Simulation summary

formula & space group & system & functional & polar optical phonon scattering rate of holes in the pure crystal at 600 K [per ps] & S (AMSET, p = 10¹⁹ cm⁻³, T = 600 K) [uV/K] \\
\hline
ZnSb$_{2}$ & P4$_{1}$2$_{1}$2 & temperature: 600, bands: hse06, carriers: holes, doping: 19 & AMSET without the carriers' screening of phonons (r2SCAN's bands fitted to HSE06's, with spin-orbit coupling) & 12.8 & 359 \\